Simulation summary

Ba<sub>4</sub>Cd<sub>2</sub>As<sub>3</sub>P (Cm, monoclinic) by PET-OMat-S (machine-learned potential) → shear modulus (VRH average) 14.43 GPa, polycrystalline Young's modulus (Hill) 38.28 GPa, largest normal-mode wavenumber at the simulation cell's Brillouin-zone center 222.4 1/cm, formation energy referenced to the Ibam phases of Ba<sub>2</sub>CdAs<sub>2</sub> and Ba<sub>2</sub>CdP<sub>2</sub> 1.225 meV atom⁻¹, Poisson's ratio (Voigt–Reuss–Hill average) 0.327, polycrystalline P-wave velocity 3.293 km s⁻¹
BaCu<sub>2</sub>Al(010) surface (Pmmn, orthorhombic), 13.9 Å film by HSE12 (remark: doubtful: it includes the strain energy of another functional's geometry) → surface energy per unit area 0.8 J m⁻²
BaMg<sub>2</sub>FeH<sub>8</sub> (P-3m1, trigonal) by MS2 → calculated band gap 2.3 eV
Ba<sub>3</sub>Ga<sub>4</sub>Si<sub>2</sub> (C2/m, monoclinic), copper replacing silicon (CuSi), 1 in 6 by SOGGA → D(E) averaged from about 0.4 eV below to about 0.4 eV above E<sub>F</sub> 0.569 states/eV per atom
YNbN<sub>2</sub>(100) surface (Pnma, orthorhombic), 14.0 Å film by r2SCAN+SOC → surface energy per unit area 2.7 J m⁻²
NaRhS<sub>2</sub>(11-20) surface (P-3m1, trigonal), 3.6 Å film by mTASK → calculated band gap 0.0 eV
Co<sub>2</sub>NiAl<sub>3</sub> (P4/mmm, tetragonal), neutral interstitial nitrogen (N<sub>i</sub>), 24-atom cell, from the pure elements by DFT-LDA (remark: doubtful: it includes the strain energy of another functional's geometry) → E<sub>f</sub> 0.6 eV
Sc<sub>2</sub>Ti<sub>2</sub>Sn<sub>2</sub>O (I4/mmm, tetragonal), nitrogen replacing oxygen (NO), 1 in 5 by HSE (remark: doubtful: the cell isn't fully relaxed) → D(E) averaged from about 0.4 eV below to about 0.4 eV above E<sub>F</sub> 0.600 states/eV per atom
TiRuIrSn (I-4m2, tetragonal), bismuth replacing tin (BiSn), 1 in 8 by r²SCAN → unit-cell edge length a 4.220 Å, lattice constant c 7.047 Å, average distance from the dopant site to its 12 nearest neighbors 2.862 Å, change in average atomic volume 0.717 %
Ag<sub>2</sub>In<sub>2</sub>GeO<sub>6</sub> (C2/m, monoclinic) by r2SCAN+D3(BJ)-ATM → effective mass of electrons 0.39 m_e
Pd<sub>5</sub>Se(100) surface (C2/m, monoclinic), 7.7 Å film by HSE → workfunction 5.0 eV
yttrium pentaphosphide (P2<sub>1</sub>/m, monoclinic), strontium replacing yttrium (SrY), 1 in 6 by r2SCAN+SOC → energy of substitution 1.3 eV
NaCuTiF6 (P312) by r²SCAN → effective mass of electrons 5.49 m_e
BaCaCoNaN (Imma, orthorhombic) by AM05 (remark: doubtful: it includes the strain energy of another functional's geometry) → formation energy referenced to the P4/mmm phases of Ba<sub>2</sub>CoNaN and Ca<sub>2</sub>CoNaN 44.19 meV atom⁻¹
rutile vanadium dioxide, scandium replacing vanadium (Sc<sub>V</sub>), 1 in 8 by optB88-vdW → D(E) averaged from about 0.4 eV below to about 0.4 eV above E<sub>F</sub> 0.466 states/eV per atom, spin polarization P close to the Fermi level 80.85 %, total spin magnetic moment of the cell 5.998 μ_B, maximum atom-resolved spin moment 1.143 μ_B
Sr2Sc2Bi2S (I4/mmm), neutral Sc vacancy, 35-atom cell by r²SCAN → D(E) averaged from about 0.4 eV below to about 0.4 eV above E<sub>F</sub> 0.774 states/eV per atom